First-principles data

LiCuFeSnS4 (space group I-4, tetragonal), (110) slab by r2SCAN meta-GGA (remark: may be polar) -> surface energy 0.56 J/m²
MgHgAs8 (space group P2_1, monoclinic), temperature: 600, bands: hse06, carriers: electrons, doping: 19 by strained cells' levels (r²SCAN, without spin-orbit coupling) -> electrons' deformation potential 1.1 eV
Cd4Sb3As (space group P21) by r²SCAN+rVV10 -> formation energy -0.09 eV per atom
Cs2Cd2ZnSnSb4 (space group C222, orthorhombic) by HSE06 hybrid DFT -> calculated band gap 0.46 eV